r2SCAN run on orthorhombic IrNbTa(100) surface in Cmmm (remark: on (100), C next to Nb, H to Ir and Nb) finished: r2SCAN CH4(g) dissociative chemisorption barrier = 0.28 eV, activation barrier Ea for CH4(ads) dissociation calculated with the r2SCAN functional = 0.56 eV, CH4 dissociation TS energy (r2SCAN) = 0.28 eV
r2SCAN run on tetragonal O4PdPr2 in I4/mmm finished: mass density = 7.38 g/cm3, formation energy ΔEcp relative to the most competing phases = 49 meV atom⁻¹